We ran PBEsol ΔSCF on r2SCAN+rVV10 geometries on a surface Y atom (bonded to 5 O, and to 2 O of the adsorbate; 1.4 Å below the adsorbate-free surface's top heavy atom) beside reacted acetylacetone (enol) (split into C5H7O2 (on Y) and H (on O)) on hydroxylated (111)-oriented slab of bixbyite Y2O3 with 3.1 bridged OH groups per nm² (adsorption density 0.52 nm⁻²) (remark: its lab check passed, but had no case like this; other products may be lower; less sure for a transition metal in a compound) and found that its binding energy offset of the yttrium 3d5/2 photoemission peak from the substrate's own peak is 0.61 eV.